Computed values

Se-site P (P_{Se}) in HfSSe (P2/m) (1 in 8) was studied in PBE+D3(BJ), where its lattice constant a equals 5.877 Å, its lattice constant b equals 3.639 Å, its lattice constant c equals 6.303 Å, its mean distance from the doped site to its 3 nearest neighbours equals 2.533 Å and its change in volume per atom equals -2.017 %.